DFT results

the iridium nickel germanide Ir$_{5}$NiGe$_{4}$ [Pm] was studied in HSE06, where its calculated band-gap energy equals 0.0 eV. the copper zinc indium selenide CuZnInSe$_{3}$ [Cm] was studied in PBEsol0, where its calculated band-gap energy equals 1.5 eV. Within PBEsol, the titanium aluminum nitride Ti$_{4}$AlN$_{3}$ [P6$_{3}$/mmc] (+2.4% biaxial strain in the (0001) plane, other dimensions held) is found to have a calculated band-gap energy of 0.0 eV. Experimentally, unstrained Ti4AlN3 (P63/mmc) has a band gap of 0 eV (a metal, no gap). Within WC, CdHgGe$_{2}$P$_{3}$As [P1] (remark: doubtful: the gap is so narrow that the bands may be crossed or inverted) is found to have a calculated band-gap energy of 0.0 eV. Ti$_{2}$Cu$_{2}$GeSiSb$_{2}$ [P$\bar{4}$m2] (on the lattice of Zr2Cu2GeSiSb2) was studied in HSE06, where its calculated band-gap energy equals 0.0 eV. Within PBEsol+DMFT, Fe13Ge3 [Pm-3m] (-3% uniaxial strain along [111]) is found to have a calculated band-gap energy of 0.0 eV. CaZrSeO$_{6}$ [P312] was studied in M06, where its calculated band-gap energy equals 4.7 eV. Within PBEsol, NaBaLaBr6 [P3] is found to have a calculated band-gap energy of 3.2 eV. Within HSE06, the magnesium cadmium zinc oxide Mg$_{2}$CdZnO$_{4}$ [P3m1] (+2.4% biaxial strain in the (0001) plane) is found to have a calculated band-gap energy of 2.3 eV. Within LDA, the cadmium zinc telluride CdZnTe$_{2}$ [Pna2$_{1}$] (-1.2% uniaxial strain along [001]) is found to have a calculated band-gap energy of 0.8 eV. the tin indium oxide SnInO$_{4}$ [I$\bar{4}$m2] (-3.6% biaxial strain in the (110) plane, other dimensions held) was studied in r²SCAN+rVV10, where its calculated band-gap energy equals 0.0 eV. Within RS-DDH, BaGa$_{2}$B$_{2}$O$_{7}$ [Cmcm] is found to have a calculated band-gap energy of 7.3 eV. Within HSE06, Ta4Ni [I4/m] (on the lattice of Ta4Pd) is found to have a calculated band-gap energy of 0.0 eV. LaBiGeN$_{2}$O$_{2}$ [P3m1] was studied in r2SCAN, where its calculated band-gap energy equals 1.6 eV. the indium telluride In$_{2}$Te [Cmcm] was studied in HSE06, where its calculated band-gap energy equals 0.0 eV. Zr$_{2}$Ag$_{2}$Mg$_{3}$Sn intermetallic [Fmmm] (on the lattice of Zr2Ag2In3Sn) was studied in HSE06, where its calculated band-gap energy equals 0.0 eV. Within r2SCAN, Hf2SnGeO8 [I-4m2] (+1.5% shear strain between [110] and [001]) is found to have a calculated band-gap energy of 3.8 eV. Within HSE12s, the strontium tin sulfide SrSnS$_{3}$ [Pm$\bar{3}$m] is found to have a calculated band-gap energy of 0.0 eV. Within r²SCAN+D3(BJ), GaSeF [C2/m] is found to have a calculated band-gap energy of 2.5 eV. Within HISS, the platinum palladium silicide Pt$_{2}$Pd$_{3}$Si$_{4}$ [P3m1] is found to have a calculated band-gap energy of 0.0 eV. Within HSE06, a free-standing 2D crystal of ScSbSe$_{3}$ (-0.8% biaxial strain in its plane) is found to have a calculated band-gap energy of 1.7 eV. Within mBEEF, C$_{14}$H$_{24}$N$_{2}$NiO$_{15}$P$_{4}$ [C2/c] (at 4 GPa) is found to have a calculated band-gap energy of 3.0 eV. the cadmium beryllium sulfide Cd$_{2}$Be$_{3}$S$_{5}$ [I$\bar{4}$m2] was studied in HSE12s, where its calculated band-gap energy equals 3.6 eV. the molybdenum vanadium sulfide Mo$_{3}$VS$_{8}$ [P6$_{3}$/mmc] was studied in HSE06, where its calculated band-gap energy equals 0.0 eV.